amorphous In-Ga oxide (In:Ga = 1:2), Ga atom (bonded to 4 O; 3.08 Å from the defect) at interstitial H (charge -1; as H on metal; nearest metals Ga at 1.5 Å, Ga at 2.2 Å, Ga at 2.8 Å, Ga at 3.1 Å and Ga at 3.7 Å) by HSE06 on r2SCAN geometries (remark: such values missed their lab check; a learned potential made the glass; usually not the lowest form at this charge; includes a lasting rearrangement of the glass) -> quadrupole coupling C_Q of ⁷¹Ga -20.5 MHz